Computed values

formula  space group  case  functional  remark  result
one Si atom on free-standing graphene with a divacancy rebuilt as three pentagons and three heptagons  -  -  r²SCAN+rVV10  barely checked against measurements  BE at the most stable site (vs. gas-phase atom, positive if bound) 3.19 eV; energy relative to an adatom on the pristine sheet, at its deepest site -2.62 eV
amorphous ternary oxide containing gallium and zinc in a mole ratio of 1 to 5  -  O atom (bonded to 1 Ga and 3 Zn; 3.50 Å from the defect) at interstitial H (charge -1; as a hydroxyl; nearest metals Zn at 2.5 Å, Zn at 2.5 Å, Zn at 2.8 Å, Zn at 2.9 Å and Ga at 3.0 Å)  HSE06 on r²SCAN geometries  such values missed their lab check; a learned potential made the glass; metals trap two of the electrons, and in HSE06 such forms are almost never as stable as charge +1; includes a lasting rearrangement of the glass  ¹⁷O quadrupolar coupling constant C_Q 3.01 MHz
clean GaP(110) surface  -  etch step *GaBr + HBr(g) → *GaBr-Br + H (on 1 P), where Br is shared with Ga (HBr splitting its H-Br bond; once the site has reacted with 1 HBr), A = 1.25 nm² per surface cell  r²SCAN+rVV10  the product is barely a minimum  bond distance of the new Ga–Br bond in the final state 2.53 Å
In-Ga-Zn oxide (amorphous, 3:1:1 metal atomic ratio)  -  O atom (bonded to 2 In and 1 Zn at 1.97 to 2.20 Å), melt-quench model no. 5, without defects  LAK on r²SCAN geometries  such values missed their lab check; a learned potential made the glass  ¹⁷O quadrupolar coupling constant C_Q -3.91 MHz
6.25 cat.% Al-doped monoclinic (P21/c) ZrO2 with charge-compensating vacancies on 1.56% of the oxygen sites and the dopants filling consecutive cation planes perpendicular to the c axis of the polar phase  -  supercell of Zr30Al2O63, σ_ij = 0 for all components  HSE06 on r²SCAN+rVV10 geometries  not checked against measurements  calculated VBM–CBM gap (counting any defect levels) 5.25 eV
pristine RuO2(110)  -  ordered monolayer of the thiol C18H38S (R-SH → RS* + H*, R = octadecyl, H* on a surface anion), grafting density 2.55 molecules/nm², 1 per simulation cell  BEEF-vdW on rev-vdW-DF2 geometries  not checked against measurements; r2SCAN+rVV10's magnetism here may be an artefact; without spin, though the layer may be magnetic  energy of reaction per attached molecule starting from the unfunctionalised substrate and the gas (negative if downhill) -2.90 eV
w-AlN  -  Ti replacing Al complexed with Hf replacing Al, charge +1, spin 1/2, about Cs symmetry, nucleus: Ti with 4 N at 1.94 to 2.08 Å, part of the defect and with the most spin  PBEsol on HSE06 geometries  -  Voronoi spin population of the atom 0.702 electrons
reaction Ru(dmbd)(CO)2* → Ru(dmbd)(CO)* + CO* on Al/Ru-terminated RuAl(110)  -  dmbd: 2,3-dimethylbutadiene  r²SCAN+rVV10//rev-vdW-DF2  the same calculation in rev-vdW-DF2 missed its lab check; the slab's lower magnetic state isn't used  activation energy from the adsorbed reactant 0.31 eV
bare Ge(100) in the p(2×2) buckled-dimer reconstruction  -  C atom (bonded to H, 2 C and Ru; C-C 1.44 to 1.49 Å, C-Ru 2.22 Å; one of 2 alike) of intact adsorbed Ru(EtCp)2, at a coverage of 0.78/nm²  r²SCAN ΔSCF on r²SCAN+rVV10 geometries  not checked against measurements; partly dissociated, with a bond stretched by over 18%  core-level C 1s binding-energy shift (relative to C bonded to H, 2 C and Ru in gaseous Ru(EtCp)2, the higher in binding energy of 2 such) -0.89 eV; initial-state part of the C 1s shift (relative to C bonded to H, 2 C and Ru in gaseous Ru(EtCp)2, the higher in binding energy of 2 such) 1.15 eV; final-state (screening) part of the C 1s shift (relative to C bonded to H, 2 C and Ru in gaseous Ru(EtCp)2, the higher in binding energy of 2 such) -2.04 eV
parallel bilayer of ZnBr2 in the CdI2 structure on SnSe2, stacking AbC–AbC  -  bottom-up stacking notation, uppercase anions, strained into a commensurate 1×1 cell  optB86b-vdW  not checked against measurements  calculated VBM–CBM gap 0.69 eV
β-Si3N4(0001) slab with 6.0 NH2 and 6.0 NH surface sites per nm²  -  reaction N-H* + Sn(tBu)(NMe2)3 → N-Sn(tBu)(NMe2)2* + HNMe2 (first ligand exchange), lateral cell size 1.50 nm²  r²SCAN+rVV10  this method missed its lab check on barriers  intrinsic activation energy (adsorbed state to transition state) 1.22 eV; energy of the activated complex with the isolated reactants taken as zero 0.20 eV; E_a,rev (from adsorbed products) 0.29 eV
polar orthorhombic (Pca21) Hf0.5Zr0.5O2 with Al on 6.25% of the cation sites and H on 3.12% of the anion sites  -  no applied stress, one quasirandom Hf15Zr15Al2O62H2 supercell, single-domain homogeneous reversal, Pbcm-mediated, O crossing from one side of the cation planes to the other  HSE06 on r²SCAN+rVV10 geometries  not checked against measurements  polarization reversal barrier 189.9 meV per formula unit
Sr5Zr4O13 (Ruddlesden-Popper)  -  Cmc21 symmetry, no applied stress, a ≤ b in the frame of the ideal RP cell  r²SCAN+rVV10  this method missed its lab check  frequency of the soft mode polarized along a 141 cm^-1; soft TO mode frequency for E ∥ b 141 cm^-1; frequency of the c-polarised soft phonon 259 cm^-1; soft-mode fraction of the ionic dielectric constant along a 0.14; relative weight of the soft mode in the phonon part of the permittivity (E ∥ b) 0.14; ratio of the soft-mode dielectric strength to the ionic permittivity along c 0.20
Mo3Si  Pm-3n  Li migration by the vacancy mechanism, on Mo's site, paired with a vacancy of Mo, rich limits set by the pure elements or spontaneous vacancies, ignoring other compounds  PBEsol on r²SCAN geometries  the same calculation in r2SCAN missed its lab check; diffusion in real samples may be far faster  activation energy of diffusion with equilibrium vacancies, Mo-rich 4.56 eV; activation energy of diffusion with equilibrium vacancies, Si-rich 4.06 eV
adsorbate-free θ-phase TaN(0001) with Ta as the top layer  -  ordered monolayer of the phosphonic acid C12H27O3P (R-PO(OH)2 → RPO3H* + ½ H2, R = dodecyl), grafting density 3.36 molecules/nm², 1 per simulation cell  rev-vdW-DF2  this kind of calculation missed its lab check; a packing that reacted further is lower, so the layer may not last  monolayer thickness (top atom of the uncoated surface to top atom of the molecules, excluding H) 12.5 Å
reactant complex of the gas-phase oxidative addition IrCp + NH3 → IrH(NH2)Cp  -  S = 1  ωB97X-D3(BJ)  -  relative entropy at 298 K and 1 bar (vs. separated reactants) -145.8 J/(mol K); q_Hirshfeld (first reactant fragment) -0.27 e; net spin population (α − β) on the first reactant moiety 1.92
wurtzite CdS  P63mc  Gd on Cd's site  r²SCAN+rVV10 with HSE06 band edges  this method missed its lab check  maximum stable charge state 1 e; lowest stable net charge 0.00 e
second transition state in the aqueous cleavage of the Si-O bond of Si(OH)2-O in the ring Si(OH)2O(SiH2O)3 (a cluster model of SiO2) by HO2⁻ (keeping its O-O bond)  -  3 further explicit waters, etchant at 1 mol/L, associative path; at this point: Si-O breaks  B3LYP-D4/C-PCM  -  Si(central)–O(leaving) bond length 2.360 Å; abs(ν_imag) 202 cm^-1
aqueous cleavage of the Si-Si bond of SiH2-Si on an edge of a ten-atom silicon cage capped with H, as on a (100) face (a cluster model of silicon), by HF with H3O⁺  -  extra explicit H2O: 3, etchant: 1 mol/L, preassociated, mechanism: associative, path: alternative to lowest found  LC-ωPBE-D3(BJ)/SMD//B3LYP-D4  this method missed its lab check  overall free-energy barrier ΔG‡ (25 °C, largest climb from the reactants or any earlier minimum) 151.9 kJ mol⁻¹
Ni3Si  Pm-3m, #221  Re diffusion via vacancies, substituting for Ni, as a complex with a vacant Ni site  r²SCAN  not checked against measurements; activation energies built on it missed their lab check  migration barrier in all three dimensions 1.20 eV; highest transition-state energy among the impurity hops, referenced to the ground-state impurity–vacancy complex 1.17 eV
Si2N2O  Cmc21  Al on Si's site next to O on N's site, charge +1, spin 1/2, about C1 symmetry, nucleus: Si with 1 O at 1.60 Å and 3 N at 1.70 to 1.76 Å, 1.76 Å from the atom with the most spin  HSE  the isotropic part lacks core polarization  ²⁹Si A-tensor principal component of least magnitude 24.3 MHz; middle principal silicon-29 HFC value by magnitude 24.8 MHz; largest-magnitude principal value of the ²⁹Si hyperfine tensor 25.1 MHz
In-Ga-Zn oxide (amorphous, 1:3:6 metal atomic ratio)  -  O atom (bonded to 1 In, 2 Ga and 1 Zn; 3.92 Å from the defect) at an O vacancy holding one H (charge +1; as H on metal; the missing O was bonded to 3 In and 1 Zn; nearest metals In at 2.2 Å, In at 2.5 Å, Zn at 2.5 Å, In at 2.5 Å and In at 3.0 Å)  HSE06 on r²SCAN geometries  such values missed their lab check; a learned potential made the glass  ¹⁷O quadrupolar coupling constant C_Q -1.54 MHz
the reaction Pt(acac)* + O* → Pt(CH3C(O)CHC(CH2)O)* + OH* on Pt(111)  -  acac: acetylacetonate  r²SCAN+rVV10//rev-vdW-DF2  this method puts whole depositions too far uphill  ΔE_r (each adsorbed species calculated separately) -0.41 eV
amorphous BN with sp² bonding  -  reaction B-N + H2S → B-SH + H-N of one molecule with one B-N bond, bond selected as typical, B–N distance 1.46 Å, first shell of 3 N for the attacked B and 3 B for the leaving N, B–N–B angles involving the bond 121°, 129°  rev-vdW-DF2 on r²SCAN+rVV10 geometries  the same calculation in r2SCAN+rVV10 missed its lab check on reaction energies; the glass is a bond-switching model  overall reaction energy from the free gas molecule and guest-free glass to the product (negative if downhill) 0.43 eV
AlClI(ads) → AlCl(ads) + I(ads) on Al/Cu-terminated η2-CuAl(001) in the b < c < a axis setting  -  -  optB88-vdW//rev-vdW-DF2  this method puts whole depositions too far uphill  ΔE_r (each adsorbed species calculated separately) -0.14 eV
OH-terminated α-Al2O3(0001) with 15.3 bridging OH nm⁻²  -  band of the O-H stretch of hydrogen-bonded OH bonded to two Al (one mode per cell) at the reacting site before the step O-H* + O-SiMe2(NMe2)* → (O)2SiMe2* + HNMe2 (earlier: SiMe2(NMe2)2 binds at O-H and loses NMe2 as HNMe2), A_cell = 1.4 nm²  r²SCAN+rVV10  -  mean bond distance of the stretching bonds 0.990 Å; Cartesian interatomic force constant along the bond 34.6 eV/Å²; H···N H-bond distance 1.68 Å
surface-fluorinated bixbyite-type In2O3(111) with 3.4 F atoms/nm² in bridging positions  -  etch step *InF2 + *O + HF(g) + H2O(g) → *InF2-F + *O-H + H2O(g) (HF splitting its H-F bond over InF2 and O, with H2O as the proton's relay), 1.78 nm² slab model  r²SCAN+rVV10  not checked against measurements; no saddle was found; the barrier from the intact adsorbed state is unknown  activation energy relative to the start of the reaction path 0.00 eV; overall activation energy (maximum energy rise from any state to any later state, desorption included) 0.63 eV
In-Ga-Zn oxide (amorphous, 5:1:3 metal atomic ratio)  -  O atom (bonded to 2 In and 2 Zn; 3.05 Å from the defect) at an O vacancy holding two H (charge +2; as one H on metal and a hydroxyl; the missing O was bonded to 2 In and 2 Zn; nearest metals In at 1.9 Å, Zn at 2.1 Å, Zn at 2.2 Å, In at 2.6 Å and Zn at 3.7 Å)  r²SCAN  such values missed their lab check; a learned potential made the glass  ¹⁷O quadrupolar coupling constant C_Q 2.74 MHz; quadrupolar asymmetry 0.43
Si–O bond cleavage in Si(OH)3-OSi(OH)3 (SiO2 cluster model) by two HF molecules in aqueous solution  -  3 extra explicit H2O, [preassociated etchant] = 1 M, associative mechanism  ωB97M-V/SMD//B3LYP-D4  this method missed its lab check  free energy of the product complex with respect to the isolated reactants at 25 °C 9.0 kJ mol⁻¹
polar orthorhombic (Pca21) Hf0.5Zr0.5O2 with Gd on 12.5% of the cation sites and F on 6.25% of the anion sites  -  zero stress, one Hf14Zr14Gd4O60F4 special quasirandom structure (SQS)  LDA  not checked against measurements  isotropic aggregate bulk modulus, (K_V + K_R)/2 221 GPa; Hill shear modulus, G_H 103 GPa
vanadium on In's site in free-standing monolayer InSe  -  -  rev-vdW-DF2  -  charge state with the lowest formation energy at midgap E_F 0.00 e
WO(C6H6)/W(110) adsorption system  -  -  rev-vdW-DF2  an adsorbate's ring lies on the surface, and has nearly left its metal  nearest-neighbor distance from adsorbate W to surface W 2.54 Å; minimum bond length from adsorbed-species carbon to surface tungsten 2.17 Å; minimum bond length from adsorbed-species oxygen to surface tungsten 1.98 Å; W–C bond length in the adsorbate 2.49 Å; r_max(C–C), adsorbate-internal bonds 1.49 Å; W–H bond length in the adsorbate 2.11 Å